Simulation summary

LAK on r2SCAN geometries run on amorphous In-Ga-Zn oxide (In:Ga:Zn = 2:1:1), O atom (bonded to 1 In, 1 Ga and 2 Zn; 3.30 Å from the defect) at an O vacancy (charge 0; the missing O was bonded to 3 In and 1 Zn; nearest metals Zn at 1.5 Å, In at 2.1 Å, In at 2.1 Å, In at 2.6 Å and In at 3.5 Å) (remark: such values missed their lab check; a learned potential made the glass; it may ionize in a larger cell) finished: C_Q(¹⁷O) = 2.74 MHz
ωB97M-V//ωB97X-D3(BJ) run on gas-phase ion-pair formation e⁻ + Cu(acac)(py) → Cu(py)⁺ + acac⁻ + e⁻, acac: acetylacetonato, py: pyridine (remark: not checked against measurements) finished: reaction threshold energy from thermochemistry at 0 K = 6.74 eV